Simulation summary

transition-state theory on r²SCAN+rVV10 run on hydroxylated wurtzite ZnO(0001) surface with a bridging OH density of 5.6 nm⁻², reaction O-H* + Sn(tBu)(NMe2)3 → O-Sn(tBu)(NMe2)2* + HNMe2 (first ligand exchange), in-plane supercell area 1.08 nm² (remark: this method missed its lab check on barriers; the polar slab has an unscreened field) finished: log10 of the rate constant of crossing the barrier in s⁻¹ (from the adsorbed state, 100 °C) = 11.3, log10 of the rate constant of crossing the barrier in s⁻¹ (from the adsorbed state, 200 °C) = 11.7, log10 of the rate constant of crossing the barrier in s⁻¹ (from the adsorbed state, 300 °C) = 11.9, log10 of the rate constant of crossing the barrier in s⁻¹ (from the adsorbed state, 400 °C) = 12.0
DFT (PBEsol) run on cubic Al2 La5 Ru3 [I213], geometry optimized at the r²SCAN level finished: mean Fermi velocity = 2.45 ×10⁵ m/s
DFT-LDA run on polar orthorhombic (Pca21) HfO2, (111) film, -2% biaxial strain, homogeneous switching with exchange of the polar and spacer layers (remark: the same calculation in r2SCAN+rVV10 missed its lab check; real films switch at far lower fields) finished: intrinsic coercive field from the path's steepest slope (forward) = 16.0 MV/cm, intrinsic coercive field from the path's steepest slope (backward) = 16.0 MV/cm
LAK on r²SCAN geometries run on amorphous phase of In-Ga-Zn-O with 5:1:3 cation stoichiometry, O atom (bonded to 4 In; 3.32 Å from the defect) at interstitial H (charge -1; as a hydroxyl; nearest metals Zn at 2.4 Å, In at 2.5 Å, In at 2.6 Å, In at 2.9 Å and In at 3.1 Å) (remark: such values missed their lab check; a learned potential made the glass; it may ionize in a larger cell; metals trap two of the electrons, and in HSE06 such forms are almost never as stable as charge +1; includes a lasting rearrangement of the glass) finished: quadrupole coupling C_Q of ¹⁷O = -2.47 MHz
HSE06+D3(BJ)//r²SCAN+rVV10 run on single Ru adatom on monolayer h-BN, no chemical reaction with the support (remark: the same calculation in r2SCAN+rVV10 missed its lab check) finished: binding energy against the free atom (positive if bound) = 0.77 eV
harmonic transition-state theory on r²SCAN+rVV10//rev-vdW-DF2 run on the reaction AlH2(Me-amd)* → AlH(Me-amd)* + H* on Ru(0001), Me-amd: N,N'-dimethylacetamidinate (remark: the same calculation in rev-vdW-DF2 missed its lab check on barriers) finished: log10 of the forward rate constant in s⁻¹ (200 °C) = 13.0, log10 of the forward rate constant in s⁻¹ (300 °C) = 13.0, log10 of the forward rate constant in s⁻¹ (400 °C) = 13.1, log10 of the backward rate constant in s⁻¹ (300 °C, per site at unit coverages) = 12.5, log10 of the reaction probability per collision from the gas (300 °C) = 0.0
LAK on r²SCAN geometries run on ZnO (P63mc) at a doping level of 2.6×10²¹ cm⁻³ (6.25% substitution of Zn by In), periodic neutral impurities, r2SCAN lattice of the undoped host, spin-orbit coupling neglected (remark: the same calculation in HSE06 missed its lab check) finished: computed change in the band gap (undoped host with as many electrons in jellium) = -0.026 eV, rise of the absorption edge (undoped host with as many electrons in jellium) = 1.948 eV, optical effective mass (undoped host with as many electrons in jellium) = 0.579 m_e, unscreened plasma energy (undoped host with as many electrons in jellium) = 2.51 eV
DFT (r2SCAN) run on C at the coincidence interface of Mo(110) with Ru(0001), one solute atom per 1.05 nm², matched at 15:16 surface cells, rotated by 24.7°, Ru strained by 3% and 0.9% (remark: not checked against measurements; an idealized interface, with no sites tried inside the Ru) finished: free-surface segregation energy from an interstitial site in bulk Mo (negative if bound) (solute on the Mo fracture surface) = -1.70 eV
HSE06 on r²SCAN geometries run on a-InGaZnO4 obtained at a quenching rate of 270 K ps⁻¹, O atom (neighbours Zn at 1.90 Å (which has 3 O), Zn at 2.03 Å (4 O), In at 2.15 Å (3 O), Zn at 2.19 Å (5 O); 2.53 Å from the defect) at an O vacancy (charge +1; the missing O was bonded to 1 In and 3 Zn; nearest metals In at 1.6 Å, Zn at 1.9 Å, Zn at 2.3 Å, Zn at 2.4 Å and Ga at 3.6 Å) (remark: not checked against measurements; a learned potential made the glass; this form is never the stable one in HSE06) finished: isotropic ¹⁷O hyperfine coupling = -45.3 MHz, principal ¹⁷O hyperfine value (smallest in size) = -29.2 MHz, principal ¹⁷O hyperfine value (middle in size) = -29.6 MHz, principal ¹⁷O hyperfine value (largest in size) = -77.2 MHz
LC-ωPBE-D3(BJ)/SMD//B3LYP-D4 run on H2O2-mediated oxidation of the silicon model compound Si(SiH3)(OH)2–H at the Si–H bond in aqueous solution, extra explicit H2O: 3, etchant: 1 mol/L, reaction type: multistep oxidation (remark: this method missed its lab check) finished: Gibbs energy of the reactant complex relative to the separated reactants (25 °C) = 23.8 kJ/mol, Gibbs energy of the intermediate relative to the separated reactants (adduct, 25 °C) = 81.0 kJ/mol, Gibbs energy of the second transition state relative to the separated reactants (H-O forms, Si-H breaks, O-O breaks and H transfer, 25 °C) = 140.8 kJ/mol, Gibbs energy of the product complex relative to the separated reactants (25 °C) = -434.7 kJ/mol
rev-vdW-DF2 run on α-Al2O3(0001) (hydroxylated, 15.3 μ-OH/nm²), ordered monolayer of the silanetriol C12H12O3Si (O-H* + R-Si(OH)3 → O-Si(OH)2R* + H2O, R = biphenyl-4-yl), areal density 5.11 nm⁻², 2-molecule supercell (remark: the silanes aren't cross-linked) finished: mean number of bonds to the surface = 1 per molecule, mean bond length from the molecule's Si to the surface's O = 1.63 Å
RPBE run on body-centered cubic Ta (remark: not checked against measurements) finished: product ρλ of resistivity and mean free path (constant mean free path) = 4.39 ×10⁻¹⁶ Ω m²
rev-vdW-DF2 run on bare Ni(111), ordered monolayer of the thiol C4H10S (R-SH → RS* + ½ H2, R = butyl), 5.5 molecules per nm², 2 per cell (remark: not checked against measurements; uncertain by about 0.2 μB) finished: change in the ferromagnetic slab's spin moment on coating = -0.3 μB per molecule
r²SCAN+rVV10 run on isolated Bi atom on defective free-standing ML 1T-ZrS2 (one V_S, upper S sublayer), adsorption site on approach from below (remark: this method missed its lab check) finished: height above the sheet's mid-plane = -2.17 Å
ωB97M-V//PBE0-D3(BJ) run on gas-phase reaction SnH2(NHMe2) → SnH2 + HNMe2 (remark: not checked against measurements) finished: bond dissociation enthalpy at 298 K = 103.2 kJ/mol, Gibbs energy of reaction at 298 K and 1 bar = 59 kJ/mol, Gibbs energy of reaction at 500 K and 1 bar = 29 kJ/mol, Gibbs energy of reaction at 700 K and 1 bar = -1 kJ/mol
hybrid DFT (HSE06) run on dangling bond on a silicon atom with two Si and one O nearest neighbors, in the vicinity of the HfO2/Si(001) interface, in the silicon layer, 0.6 Å away from interface 2 with HfO2, bottom (001) face (remark: one site in one model; this method failed its lab check) finished: transition level above valence band of amorphous HfO2 (0/-1) = 3.86 eV, transition level below conduction band of amorphous HfO2 (0/-1) = 1.69 eV
r²SCAN-D4/SMD//B3LYP-D4 run on wet-etch step in which aqueous OH⁻ breaks the Si-Sn bond of the SiGeSn cluster model SiH2(OH)-SnH3, plus 3 explicit H2O, etchant conc. 1 M, proceeding associatively (remark: this method missed its lab check) finished: Gibbs energy of the reactant complex relative to the separated reactants (25 °C) = -20.6 kJ/mol, Gibbs energy of the first transition state relative to the separated reactants (Si-O forms and H transfer, 25 °C) = 34.9 kJ/mol, Gibbs energy of the first intermediate relative to the separated reactants (adduct, 25 °C) = 11.0 kJ/mol, Gibbs energy of the second transition state relative to the separated reactants (Si-Sn breaks, 25 °C) = 17.4 kJ/mol, Gibbs energy of the second intermediate relative to the separated reactants (with the bond broken and a new group on the center, 25 °C) = -73.6 kJ/mol, Gibbs energy of the third transition state relative to the separated reactants (H transfer, 25 °C) = -40.1 kJ/mol
rev-vdW-DF2 run on Al(C2H5)2Cl(ads) → Al(C2H5)2(ads) + Cl(ads) on Al3Sc(111) with mixed Al/Sc termination (remark: this method puts whole depositions too far uphill) finished: reaction energy (each species adsorbed separately) = -0.07 eV
RPBE//r²SCAN+rVV10 run on alpha-PdCl2(110), reaction Pd(PMe3)* + 2 Cl* → Pd vacancy + PdCl2(PMe3)(g) at a top Pd atom (originally bonded to 4 Cl), 1.55 nm² slab cell (remark: not checked against measurements) finished: desorption energy of the etch product = 0.56 eV
r²SCAN+rVV10 run on hydrogenated amorphous silicon carbonitride (SiCN:H) with 21% H (modelled as Si46N32C26H28), reaction Si-C + NH3 → Si-NH2 + H-C of one molecule with one Si-C bond, at one 1.92 Å bond picked for a low transition state, with the attacked Si bonded to 1 H, 1 N and 2 C, and the leaving C to 1 H and 3 Si at angles of 97°, 112° and 133° to the bond, with the molecule beside it, before it reacts (remark: the glass is a bond-switching model) finished: distance from the attacked Si to the leaving C = 1.95 Å, distance from the attacked Si to the molecule's N = 2.00 Å, distance from the molecule's N to the transferred H = 1.03 Å, distance from the leaving C to the transferred H = 2.90 Å
DFT (PBEsol) run on cubic Sc2O3 [Ia-3], Cu_i diffusion, path: the lowest for long-range travel, charge +1 (remark: not checked against measurements) finished: migration barrier = 0.20 eV
ωB97M-V//r²SCAN+rVV10 run on NO adsorbed on α-cristobalite SiO2(101) with 2.4 OSiMe3 and 2.4 OH per nm², coverage 0.61 per nm², intact (remark: not checked against measurements; one of several forms of this termination; at best metastable, as a reacted form is lower in r2SCAN+rVV10) finished: adsorption energy (negative if bound) = -0.25 eV
a mean-field microkinetic model on RPBE//rev-vdW-DF2 (worse than guessing on published processes) run on thermal ALD of PtSi on Si-terminated PtSi(011) (axes b < a < c) from Pt(acac)2, then Si2Cl6, then H2, doses: 10 Pa for 2 s then 100 Pa for 10 s then 100 Pa for 10 s, with 5 s purges, acac: acetylacetonate (remark: this model missed its lab check; the model has no sink for the precursor's carbon, so any that stays limits growth; saturation is unsure, as dense layers rebuild the surface; no growth of PtSi; that may be false, as this functional puts deposition too far uphill) finished: net Pt growth per cycle (400 °C) = 0.00 atoms/nm², net Si growth per cycle (400 °C) = 0.00 atoms/nm²
r²SCAN+rVV10 run on short-circuited Pt/PbTiO3/Pt heterostructure (tetragonal P4mm film, all layers (001)-oriented), 21 cation planes thick, ending in PbO, fcc Pt strained to fit the film, abrupt single-domain model, planes counted from the interface that the polarization points away from (remark: not checked against measurements) finished: mean cation Bader charge in cation plane 7 = 1.43 e, mean cation Bader charge in cation plane 8 = 2.29 e, mean cation Bader charge in cation plane 9 = 1.43 e, mean cation Bader charge in cation plane 10 = 2.29 e, mean cation Bader charge in cation plane 11 = 1.43 e, mean cation Bader charge in cation plane 12 = 2.29 e